Compound & Space group & System & Theory & Remark & D(E) averaged from about 0.2 eV below to about 0.2 eV above E$_{F}$ [states/eV per atom] \\
\hline
ordered Ti$_{2}$NiSi$_{1.5}$Ge$_{0.5}$ & Amm2 & on the lattice of Ti4Pd2Si3Ge & LAK & - & 0.487 \\
Hg$_{3}$AlSn$_{4}$ & Cmmm & on the lattice of In3AlSn4 & r²SCAN & doubtful & 0.439 \\